DFT results

Compound & Space group & Theory & Energy of mixing from CeNiAl4 and CeNiSi4 in the Cmcm structure [meV/atom] \\
\hline
Al$_{3}$NiCeSi & Cm & HSE06 hybrid DFT & -8.327 \\